DFT results

1. Dy5Pd2Bi [I4/mcm]: PBE ΔEf -0.70 eV atom⁻¹
2. Ca2Sn5Ge [P4/mmm]: r²SCAN ΔEf -0.31 eV atom⁻¹
3. ilmenite-type NiMnO3: PBE ΔEf -1.34 eV atom⁻¹
4. CsCuTeSe2 [C2/c]: r2SCAN+rVV10 ΔEf -0.55 eV atom⁻¹
5. Cu2Ni6O7(OH)2 [C2/m]: r2SCAN+rVV10 ΔEf -1.08 eV atom⁻¹
6. KNd2CuS4 [Cmcm]: r2SCANh ΔEf -1.95 eV atom⁻¹
7. LaYMn6Si5 [I4mm]: r²SCAN ΔEf -0.50 eV atom⁻¹
8. Rh3Ga [Pm-3m]: r²SCAN ΔEf -0.28 eV atom⁻¹
9. K2Se2 [P-62m]: r²SCAN ΔEf -1.12 eV atom⁻¹
10. BaMgF4 [Cmc21]: PBE ΔEf -3.70 eV atom⁻¹
11. half-Heusler TaRhSn: r²SCAN ΔEf -0.52 eV atom⁻¹
12. CsBiTe2 [R-3m]: HSEsol ΔEf -0.68 eV atom⁻¹